- BeTe(110)–K interface: r2SCAN with HSE06 band edges (remark: this method failed a lab check: a barrier's change between two contacts on one III–V crystal; this method failed a lab check: a barrier's change between two nitrides or other such compounds on Si or Ge) electron barrier 0.77 eV, hole barrier 1.64 eV
- amorphous Ti0.7Nb0.3O2.15 on GaN: r2SCAN with hybrid band edges (remark: a learned potential made the glass; this method failed a lab check: barrier for electrons) electron barrier 0.752 eV